Formula; Space group; Theory; Result
Cu9Si12CO32F6; P-1; r²SCAN+U+rVV10; "D_calc 3.41 g/cm^3; ΔE vs. competing phases 22 meV atom⁻¹"
ordered Hf0.5Zr0.5SeS; P2/m; r²SCAN+rVV10; "D_calc 5.66 g/cm^3; ΔE vs. competing phases 12 meV atom⁻¹; E_coh per atom 5.71 eV/atom"